First-principles data

* rhombohedral SrMgNi$_{4}$Sn$_{2}$ (R$\bar{3}$m), on the lattice of SrMgPd4Sn2: r²SCAN computed band gap 0.00 eV